First-principles data

Within DFT (r2SCAN), interstitial O near the a-SiO2/a-InGaZnO4 interface (1.7 Å into the amorphous InGaZnO4 from interface 2, bonded to 1 O at charge +2, bonded to 1 Ga + 1 In + 1 Zn at charge -2) (remark: one site in one model; shallow levels aren't counted) is found to have a stable charge with the Fermi level at the VBM of amorphous InGaZnO4 of 1 e and a stable charge with the Fermi level at the CBM of amorphous InGaZnO4 of -2 e. V_O–H complex near the a-Al2O3/a-InGaZnO4 interface (at a depth of 2.4 Å in amorphous InGaZnO4 from interface 1) was studied in TASK (remark: one site in one model; shallow levels aren't counted; the passivant doesn't stay bonded at the defect; a nearby site is lower; a lower state of another sort isn't counted; includes a wider rearrangement of the stack), where its stable charge with the Fermi level at the VBM of amorphous InGaZnO4 equals 3 e and its stable charge with the Fermi level at the CBM of amorphous InGaZnO4 equals 1 e.